HSE06 gives oxygen vacancy near the HfO2/Ge(001) interface (0.4 Å into the amorphous HfO2 from interface 1, the upper (001) face of Ge against HfO2, at a site bonded to 2 Ge + 1 Hf) (remark: one site in one model; a metastable level; includes a wider rearrangement of the stack; this method missed its lab check; includes rebonding) a vertical trap level ET − EV(Ge) for charge -2 → -1 of 0.24 eV, an E_relax after vertical transition (-2 → -1) of 0.33 eV and a ΔQ = (Σ mi ΔR_i²)^½ between charge states -1 and -2 of 10.6 amu^½ Å.

HSE06 gives a Ge vacancy near the interface of GeO2 on Ge(001) (0.1 Å into the amorphous GeO2 from interface 2, at a site bonded to 1 Ge + 3 O) (remark: one site in one model; a metastable level; the defect moves or rebonds away from this site; this method missed its lab check) a vertical trap level ET − EV(Ge) for charge -1 → -2 of 0.70 eV, an E_relax after vertical transition (-1 → -2) of 0.28 eV, a vertical trap level ET − EV(Ge) for charge -2 → -1 of 0.22 eV, an E_relax after vertical transition (-2 → -1) of 0.21 eV and a ΔQ = (Σ mi ΔR_i²)^½ between charge states -1 and -2 of 4.0 amu^½ Å.